At the r2SCAN level, a GaAl2Sb3(0 1 0) slab (Cc) (remark: on (010), next to Al and Sb) shows a r2SCAN H2(g) dissociative chemisorption barrier of 0.939 eV, a r2SCAN dissociative adsorption energy of H2 (adjacent fragments) of 0.31 eV and a transition-state energy ETS for dissociative adsorption of H2 (r²SCAN) of 0.94 eV.

At the r2SCAN level, a Ho4SiTe3(2 0 1) slab (Cmmm) shows an Ead (intact NH3, r2SCAN) of -1.08 eV.

According to r2SCAN, barium lanthanum indate (Pca21) has a rigidity modulus of 44 GPa and an elastic modulus (E) of 116 GPa.

According to HSEsol, strontium hexafluorosilicate (R-3) has a computed Eg of 9.6 eV.

According to r2SCAN, CaMn3(P2O7)2 (P21/c) has a bulk modulus K of 92 GPa.

At the r2SCAN level, KCu2Ga3 (Cmcm) shows a volume of 18 Å³ per atom.

At the r2SCAN level, Fe6CoSi (P4/mmm) (remark: 39% if the elements aren't told apart) shows a dominant facet family's share of the equilibrium crystal shape (ECS) area of 22 %.

At the rev-vdW-DF2 level, Ag2PbSe2 (P-3m1) shows a volume of 25 Å³ per atom.

At the r2SCAN level, a MnNi2(0 0 1) slab (I41/amd) shows a specific surface energy of 2.1 J m⁻².

At the r2SCAN+rVV10 level, Sb4Te3 (R-3m) shows a volume of 32 Å³ per atom.

At the r2SCAN level, Ta2Mn3Ru (P63/mmc) shows a ρ_calc of 12.15 g/cm3, an energy relative to the most stable decomposition products of 21 meV per atom, a cohesive energy per atom of 5.50 eV per atom and a DOS at the Fermi level of 0.74 per eV per atom.

At the r2SCAN+rVV10 level, Ag2In2TeS3 (C2) shows a bulk modulus K of 55 GPa.

At the r2SCAN level, a neutral O vacancy in Ti2Sn3O10 (P-421m) shows a ΔM_tot per vacancy of 0.00 Bohr magnetons.

At the r2SCAN level, SrMg2Rh (Cmcm) shows a net magnetic moment μ of 0.0 Bohr magnetons per atom.

At the r2SCAN level, a neutral vacancy on the ruthenium sublattice (VRu) in TmRu2Ge2 (I4/mmm) (remark: 4f moments left out) shows a ΔM_tot per vacancy of 0.00 Bohr magnetons.

At the r2SCAN level, Ba2W2N5 (C2/m) shows a net magnetic moment μ of 0.0 Bohr magnetons per atom.

At the r2SCAN level, La4SbTe7 (P-4m2) shows a volume of 32 Å³ per atom.

At the evGW0 from r2SCAN level, LiNbO2 (P63/mmc) shows an evGW0 direct band gap of 2.61 eV.

At the r2SCAN level, a neutral Mn vacancy in Pt2MnAl (I4/mmm) (Mn-rich) shows a formation enthalpy of 1.2 eV.

According to r2SCAN, Ta2Ni3Rh3 (Amm2) (remark: the magnetic order is undecided) has a site magnetic moment (max.) of 0.11 Bohr magnetons, a μ_0M_s of 0.04 T, a magnitude of the spin polarization at the Fermi level of 21 % and an energy gain of the FM state over the most stable alternative spin configuration of 0.0 meV per magnetic atom.

According to r2SCAN, against HSE06's band edges, Ge on Se's site in ZnBe3Se4 (P-43m) has a donor CTL below the CB minimum of 2.61 eV.

According to HSE06, Sr2Ti6O11N2 (Cm) has a computed direct band gap of 3.09 eV and a computed band-gap energy (incl. SOC) of 3.09 eV.

At the r2SCAN level, Ge32Se31S (Pm-3m) shows a ρ_calc of 5.64 g/cm3, an energy relative to the most stable decomposition products of 102 meV per atom and a cohesive energy per atom of 3.34 eV per atom.

According to r2SCAN, thorium tetraboride (P4/mbm) has a ρ_calc of 8.42 g/cm3, an energy relative to the most stable decomposition products of -137 meV per atom, a cohesive energy per atom of 6.79 eV per atom and a DOS at the Fermi level of 0.21 per eV per atom. Experimentally, it has a density of 8.45 g/cm³ (tetragonal) and a cohesive energy of 6.38 eV per atom (tetragonal, atomization energy from thermochemical data at 298 K).

According to HSE06, Sr2Zn3(PO4)2(TeO3)2 (P21/c) has a computed Eg of 5.3 eV.

According to r2SCAN, a NaSrHfSbO6(3 1 1) slab (F-43m) has a specific surface energy of 1.6 J m⁻².

According to HSE06, Tl2SrO4 (Pnma) has a computed direct band gap of 1.18 eV and a computed band-gap energy (incl. SOC) of 1.16 eV.

According to r2SCAN, Sc4FeAl3 (P4/mmm) (remark: the magnetic order is undecided) has a net magnetic moment μ of 0.1 Bohr magnetons per atom.

At the r2SCAN0 level, Lu8Y7VO24 (P-3m1) shows an E_form of -3.7 eV per atom.

According to r2SCAN, Ca2PF (Pmmn) has a volume of 21 Å³ per atom.

At the r2SCAN level, a TaIrSi(1 1 1) slab (Pnma) shows a specific surface energy of 2.6 J m⁻².

According to r2SCAN+rVV10, GaSiO3 (P-31m) has a bulk modulus K of 162 GPa.